First-principles data

formula & space group & case & functional & remark & energy of substitution [eV] \\
\hline
L12 MnPt3 & Pm-3m & Li substituting for Mn, 1 in 8 & MACE-MPA-0 (machine-learned potential) & - & 0.05 \\
fluorite-type cobalt disilicide & - & Ti_Si defect, 1 out of 16 & LDA & doubtful: it includes the strain energy of another functional's geometry & -0.03 \\
Sn4Ge3Si5 & Pm & Pb substituting for Sn (next to 2 Si and 2 Sn), 1 in 8 & WC & doubtful: it includes the strain energy of another functional's geometry & 0.66 \\
alumina & Pm & F_O defect (site 8 of 9), 1 out of 18 & HSE06 & doubtful: it includes the strain energy of another functional's geometry & 2.93 \\
Ti5Ta3C4 & R3m & Sc_Ti defect (site 1 of 3), 1 out of 20 & r2SCAN-L & doubtful: it includes the strain energy of another functional's geometry & 0.36 \\
ScPdNiSi3 & C2/m & Pt_Pd defect, 1 out of 8 & MACE-MPA-0 (machine-learned potential) & - & -0.43 \\
Ag2VAsO6 & P-1 & P_As defect, 1 out of 4 & r2SCAN+D3(BJ)-ATM & doubtful: it includes the strain energy of another functional's geometry & -3.94 \\
TaNbCN & R-3m & Bi substituting for Nb, 1 in 8 & PET-MAD-S 1.6 (machine-learned potential) & - & 6.40 \\
rutile-type silica & - & Na_Si defect, 1 out of 16 & PET-OMat-S (machine-learned potential) & - & 10.41 \\
Ge4Si3 & Imm2 & In_Si defect (site 6 of 6), 1 out of 12 & PBEsol & - & 0.78 \\
Ga7Al3 & P-1 & Li_Ga defect (site 4 of 4), 1 out of 28 & LDA & doubtful: it includes the strain energy of another functional's geometry & -0.99 \\
Ag4Al7 & P1 & Mg_Ag defect (site 2 of 4), 1 out of 12 & r2SCAN & - & -0.10 \\
In5AlAs6 & Pm & Si_In defect (site 5 of 5), 1 out of 10 & r2SCAN+SOC & doubtful & 1.45 \\
fluorite-type PtAl2 & Fm-3m & Mo substituting for Pt, 1 in 16 & MACE-MPA-0 (machine-learned potential) & - & 4.01 \\
SrCuSF & P4/nmm & Br_F defect, 1 out of 8 & BLYP & doubtful: it includes the strain energy of another functional's geometry & 4.72 \\
ZrNbV4 & F-43m & Ta_V defect, 1 out of 16 & PET-OMat-S (machine-learned potential) & - & 0.18 \\